With r2SCAN, we obtain for a neutral Cl-site vacancy in vacancy-ordered double perovskite Cl6K2Pd (Cl-rich) a formation energy before relaxation of 1.40 eV and a net magnetic moment change Δμ of 1 μB.